Computed values

When a-Sn0.36Zr0.26Mg0.2Ga0.18O1.71 is calculated with r2SCAN+rVV10 (remark: a learned potential made the glass), the harmonic phonon specific heat at 500 K is 0.541 J/(g K) and the harmonic phonon specific heat at 600 K is 0.560 J/(g K).